When HgSn2Ge4SiAs2 in I-4m2 is calculated with r2SCAN, the decomposition energy (negative if stable) is 75 meV atom⁻¹ and the density of states at the Fermi level is 0.05 per eV per atom.